According to r2SCAN+rVV10, Pu2CeRb3S6 [C2/m] has a number of electrons in occupied 5f states per Pu atom of 5.3, a plutonium 5f band centre (filled states only, valence band top at zero) of -1.14 eV, a number of electrons in occupied 3p states per S atom of 4.8 and a sulfur 3p band centre (filled states only, valence band top at zero) of -3.16 eV.